{"formula": "Al3PAsSb", "sg": "Imm2", "case": "(010) surface, 6.2 Å film", "xc": "PBE", "nearest-neighbor distance averaged over all atoms [Å]": 2.463, "separation of the film's two opposite outermost atomic planes [Å]": 4.921, "shortest interatomic distance [Å]": 2.374}
{"formula": "Sn5Ge3Si2", "sg": "Cm", "case": "Sb substituting for Sn (next to 4 Sn), 1 in 15", "xc": "SCAN", "remark": "doubtful", "electronic DOS in a window of about ±0.4 eV centered on the Fermi energy [states/eV per atom]": 0.152}
{"formula": "LiNa₃H₈O₄Cl₄", "sg": "C2/m, no. 12", "xc": "PBE", "mean interatomic distance between lithium and its 2 nearest neighbouring atoms [Å]": 2.032, "mean interatomic distance between sodium and its 2 nearest neighbouring atoms [Å]": 2.391}
{"formula": "GeSb2S2Te2", "case": "neutral S-on-Te antisite (next to 3 Sb) in a sheet, 28-atom cell", "xc": "HSE06@PBE", "calculated E_LUMO − E_HOMO [eV]": 0.058}
{"formula": "Rb2N2O3Se3", "sg": "Pm", "xc": "PBEsol", "mass density [g/cc]": 3.148, "nearest-neighbor distance averaged over all atoms [Å]": 1.829, "length of lattice vector a [Å]": 6.075, "lattice parameter b [Å]": 6.486, "c [Å]": 6.496, "∠(a, c) of the conventional cell [°]": 94.39}
{"formula": "WMoSi4", "sg": "P4/mmm", "xc": "PBE", "length of lattice vector a [Å]": 3.223, "c [Å]": 7.870}
{"formula": "Hf4PtS8TeSe", "case": "sheet", "xc": "MACE-MPA-0 (machine-learned potential)", "heat of formation [eV per atom]": -1.19}
{"formula": "RuIr", "sg": "P4/mmm", "xc": "PBE", "length of lattice vector a [Å]": 2.710, "c [Å]": 3.845, "mass density [g/cc]": 17.25, "nearest-neighbor distance averaged over all atoms [Å]": 2.710, "shortest interatomic distance [Å]": 2.710}
{"formula": "Ga₂In₂Te₃Se", "sg": "Fmm2, no. 42", "xc": "PET-OMAD-S (machine-learned potential)", "atomic volume [Å3/atom]": 27.6}
{"formula": "ordered Si₀.₅Ge₀.₅(0001) slab", "sg": "R3̄m, no. 166", "case": "6.4 Å film, hydrogen-capped", "xc": "WC", "ionization potential [eV]": 4.71}
{"formula": "Ga3Te2S", "case": "sheet", "xc": "r2SCAN", "ionization potential [eV]": 5.51}
{"formula": "chalcopyrite MgSiN₂", "case": "antimony atom occupying a magnesium lattice site, 1 in 10", "xc": "PBEsol+D3(BJ)", "remark": "doubtful: the moment doesn't fit the electron count, so bands are partly filled on this k-mesh", "total spin moment per cell [μB]": 0.630, "maximum local spin moment [μB]": 0.083}